r2SCAN+rVV10 predicts that one HF molecule in amorphous SiO2 of low density (at one cell's lowest site, centred 2.54 Å from the nearest atom of the undisturbed glass, closest contact H to O 1.64 Å, at rest) (remark: the glass is a bond-switching model) has a net AIM charge on the molecule of -0.04 e, a guest molecule bond length of 0.955 Å, a largest single-atom displacement of the glass network of 0.15 Å and a deformation energy of the glass of 0.07 eV. r2SCAN+rVV10 gives one CH4 molecule in amorphous SiBCN containing 8 atomic percent hydrogen (modeled as Si$_{28}$B$_{24}$N$_{54}$C$_{8}$H$_{10}$) (at one cell's bottleneck, in a ring of 3 Si, 4 B, 1 C and 6 N atoms, centred 1.37 Å from the nearest atom of the undisturbed glass, closest contact H to H 1.90 Å, at the transition state) (remark: the glass is a bond-switching model; for the intact gas, which may also react with the glass) a net AIM charge on the molecule of -0.02 e, a longest molecular bond length of 1.087 Å, a largest single-atom displacement of the glass network of 1.09 Å and a deformation energy of the glass of 1.64 eV. r2SCAN+rVV10 predicts that one N2 molecule in hydrogenated amorphous SiCN with 21 atomic percent hydrogen (simulated as Si$_{46}$N$_{32}$C$_{26}$H$_{28}$) (at one cell's bottleneck, in a ring of 9 Si, 4 C and 5 N atoms, centred 1.38 Å from the nearest atom of the undisturbed glass, closest contact N to H 1.92 Å, at the transition state) (remark: the glass is a bond-switching model; for the intact gas, which may also react with the glass) has a net AIM charge on the molecule of -0.08 e, a guest molecule bond length of 1.113 Å, a largest single-atom displacement of the glass network of 0.91 Å and a deformation energy of the glass of 1.03 eV. r2SCAN+rVV10 gives one HCl molecule in organosilicate glass (SiCOH) with CH3/Si = 2/3 (Si$_{27}$C$_{18}$O$_{45}$H$_{54}$ model) (at rest in the lowest-energy site of one cell, centered 2.67 Å from the nearest atom of the pristine glass, shortest contact H–O 1.80 Å) (remark: the glass is a bond-switching model) a net AIM charge on the molecule of -0.02 e, a guest molecule bond length of 1.307 Å, a largest single-atom displacement of the glass network of 0.30 Å and a deformation energy of the glass of 0.05 eV. r2SCAN+rVV10 predicts that one HF molecule in phosphosilicate glass with one P to eight Si (modelled as Si32P4O74) (at one cell's lowest site, centred 2.43 Å from the nearest atom of the undisturbed glass, closest contact H to O 1.53 Å, at rest) (remark: the glass is a bond-switching model) has a net AIM charge on the molecule of -0.04 e, a guest molecule bond length of 0.968 Å, a largest single-atom displacement of the glass network of 0.10 Å and a deformation energy of the glass of 0.09 eV. r2SCAN+rVV10 gives one CO molecule in amorphous SiOCN with 11% H (modelled as Si40O40N18C10H14) (at one cell's bottleneck, in a ring of 11 Si, 1 C, 3 N and 7 O atoms, centred 2.24 Å from the nearest atom of the undisturbed glass, closest contact C to H 2.34 Å, at the transition state) (remark: the glass is a bond-switching model; for the intact gas, which may also react with the glass) a net AIM charge on the molecule of -0.02 e, a guest molecule bond length of 1.139 Å, a largest single-atom displacement of the glass network of 0.19 Å and a deformation energy of the glass of 0.06 eV. r2SCAN+rVV10 predicts that one N2 molecule in amorphous phase of Si$_{4}$O$_{5}$N$_{2}$ (at rest in the lowest-energy site of one cell, centered 2.75 Å from the nearest atom of the pristine glass, shortest contact N–O 2.72 Å) (remark: a learned potential made the glass) has a net AIM charge on the molecule of -0.02 e, a guest molecule bond length of 1.111 Å, a largest single-atom displacement of the glass network of 0.07 Å and a deformation energy of the glass of 0.04 eV.